crystal & symmetry & theory & remark & result \\
\hline
FeMnLaP2 & I-4m2 & r²SCAN & - & avg. spin mag. moment per Mn (own + induced) 3.38 μB; avg. spin mag. moment per Fe (own + induced) 2.28 μB \\
EuO & Fm-3m & r2SCAN+U & - & avg. spin mag. moment per Eu (own + induced) 7 μB \\
Sr2YRuO6 & Fm-3m & r²SCAN & - & avg. spin mag. moment per Ru (own + induced) 2.87 μB \\
AlFeSr2O6 & P4/mmm & r²SCAN & - & avg. spin mag. moment per Fe (own + induced) 3.72 μB \\
C14 Ni3Ti2Si & - & r²SCAN & - & avg. spin mag. moment per Ti (own + induced) 0.82 μB \\
IrTiSr3O7 & I4mm & r²SCAN & - & avg. spin mag. moment per Ir (own + induced) 0.95 μB \\
Pd3CoNa4O8 & C2/m & r2SCAN+U & - & avg. spin mag. moment per Co (own + induced) 1 μB \\
OsNiNa2O6 & P21/c & r²SCAN & - & avg. spin mag. moment per Ni (own + induced) 1.93 μB \\
Mn2CrV3 & P4/mmm & r²SCAN & may be wrong, to judge by measurements & avg. spin mag. moment per Cr (own + induced) 1.89 μB; avg. spin mag. moment per Mn (own + induced) 2.25 μB \\
FeAcPoO6 & P-31c & r2SCAN+U & - & avg. spin mag. moment per Fe (own + induced) 5 μB \\
MnSO4 & F-43m & r2SCAN+U & - & avg. spin mag. moment per Mn (own + induced) 5 μB \\
CrRbF4 & C2/c & r2SCAN+U & - & avg. spin mag. moment per Cr (own + induced) 3 μB \\
VMnBiO5 & P-1 & r2SCAN+U & - & avg. spin mag. moment per Mn (own + induced) 5 μB \\
Mg4Ag3F12 & Im-3 & r²SCAN & - & avg. spin mag. moment per Ag (own + induced) 0.33 μB \\
V2RhS4 & C2/m & r²SCAN & - & avg. spin mag. moment per V (own + induced) 1.82 μB \\
K2GeVF6 & P-1 & r2SCAN+U & - & avg. spin mag. moment per V (own + induced) 3 μB \\
high-pressure VPP & - & r2SCAN+U & - & avg. spin mag. moment per V (own + induced) 1 μB \\
La6YIn5 & Cmmm & r²SCAN & - & avg. spin mag. moment per Y (own + induced) 1.6 μB \\
EuCsAsS3 & P21/c & r2SCAN+U & - & avg. spin mag. moment per Eu (own + induced) 6.97 μB \\
monoclinic vanadium(III) oxide & - & r²SCAN & - & avg. spin mag. moment per V (own + induced) 1.8 μB \\
Ir3RhCa2 & R-3m & r²SCAN & - & avg. spin mag. moment per Ir (own + induced) 0.19 μB \\
NiCs2F5 & P4/mmm & r2SCAN+U & - & avg. spin mag. moment per Ni (own + induced) 1 μB \\
Ra2ZnIrO6 & Fm-3m & r²SCAN & - & avg. spin mag. moment per Ir (own + induced) 2.82 μB \\
melilite-type Be2Gd2GeO7 & - & r²SCAN & - & avg. spin mag. moment per Gd (own + induced) 7 μB \\